When TiOCl in Pmmn (-2.25% uniaxial strain along [010]) is calculated with LDA (remark: doubtful: the average over energy may be far from the value at the Fermi level itself, and can even change the other way), the N(E) within ~0.2 eV of EF is 0.515 states/eV per atom.
When RuRh8 in I4/mmm (under biaxial strain of +2% in the (001) plane) is calculated with MS2, the N(E) within ~0.2 eV of EF is 1.058 states/eV per atom.
We ran LDA on IrO2 in P42/mnm (+6.75% shear strain between [110] and [001]) and found that its N(E) within ~0.2 eV of EF is 0.459 states/eV per atom, its energy difference ΔE with respect to the unstrained lattice is 16.93 meV atom⁻¹ and its tangential stress is 7.809 GPa.
When Pd5Ag2As in I4/mmm (-2.25% biaxial strain in the (110) plane) is calculated with r2SCAN-L, the N(E) within ~0.2 eV of EF is 0.479 states/eV per atom.
We ran HSEsol on chromium disilicide in P4/mmm (remark: not the ground state) and found that its N(E) within ~0.2 eV of EF is 0.170 states/eV per atom, its spin polarization near the Fermi level is -69.28 % and its largest local magnetic moment (spin contribution) is 2.057 Bohr magnetons.
When La5As4Sb in R-3m is calculated with r2SCAN, the N(E) within ~0.2 eV of EF is 0.079 states/eV per atom.
We ran HSE03 on YPd5Al4 in P4/mmm (remark: doubtful) and found that its N(E) within ~0.2 eV of EF is 0.333 states/eV per atom.
When BaNi3Si in P4/nmm (at the lattice parameters of BaAu3Si) is calculated with r2SCAN+rVV10, the N(E) within ~0.2 eV of EF is 0.273 states/eV per atom, the spin polarization near the Fermi level is -49.22 % and the largest local magnetic moment (spin contribution) is 0.800 Bohr magnetons.
We ran TM on Mn3AlB4 in Pmmm (under biaxial strain of +2% in the (001) plane) and found that its N(E) within ~0.2 eV of EF is 0.406 states/eV per atom, its spin polarization near the Fermi level is 25.46 % and its largest local magnetic moment (spin contribution) is 1.781 Bohr magnetons.
When Fe7Mn3 in P3m1 is calculated with PBEsol, the N(E) within ~0.2 eV of EF is 1.201 states/eV per atom.
We ran LDA on AgNi3Cu3Al in R3m and found that its N(E) within ~0.2 eV of EF is 0.559 states/eV per atom.
We ran HSE12 on IrNi6Ag in P4/mmm and found that its N(E) within ~0.2 eV of EF is 0.252 states/eV per atom, its spin polarization near the Fermi level is -28.15 % and its largest local magnetic moment (spin contribution) is 1.084 Bohr magnetons.
We ran optB88-vdW on Ti5CrSn2O in Cm and found that its N(E) within ~0.2 eV of EF is 0.877 states/eV per atom.
When Sc3HfCo4 in Pmmm is calculated with PBEsol, the N(E) within ~0.2 eV of EF is 0.520 states/eV per atom, the spin polarization near the Fermi level is 32.67 % and the largest local magnetic moment (spin contribution) is 0.487 Bohr magnetons.
We ran HSE06 on Hf2Co in I4/mcm (at the lattice parameters of Ta2Co) and found that its N(E) within ~0.2 eV of EF is 0.855 states/eV per atom.
When Nb3Cr in Immm is calculated with optB88-vdW, the N(E) within ~0.2 eV of EF is 1.059 states/eV per atom and the average Fermi velocity is 4.097 10⁵ m/s.
When VNb in Pmm2 is calculated with LDA, the N(E) within ~0.2 eV of EF is 1.612 states/eV per atom.
We ran WC on CrMoCN in P3m1 ((0001) biaxial strain, ε∥ = +2%, ε⊥ = 0) and found that its N(E) within ~0.2 eV of EF is 0.518 states/eV per atom and its average Fermi velocity is 3.923 10⁵ m/s.
When La6In2C in Fm-3m (pressurized to 3 GPa) is calculated with PBEsol, the N(E) within ~0.2 eV of EF is 0.886 states/eV per atom.
We ran MS-PBEl on TaNiGe in P4/nmm and found that its N(E) within ~0.2 eV of EF is 0.788 states/eV per atom.
When Ag2S3 in R-3m (pressurized to 7.5 GPa) is calculated with r2SCAN+D3(BJ), the N(E) within ~0.2 eV of EF is 0.387 states/eV per atom.
We ran r2SCAN on ScNiAl2 in Cmcm (+2.4% uniaxial strain along [100]) and found that its N(E) within ~0.2 eV of EF is 0.421 states/eV per atom, its energy difference ΔE with respect to the unstrained lattice is 4.093 meV atom⁻¹ and its uniaxial stress (tension positive) is 3.490 GPa.
We ran HSE06 on In4NAs3 in Pmm2 (under biaxial strain of +0.75% in the (001) plane) and found that its N(E) within ~0.2 eV of EF is 0.014 states/eV per atom.
When NiCoSn4 in I422 is calculated with HSE06, the N(E) within ~0.2 eV of EF is 0.357 states/eV per atom.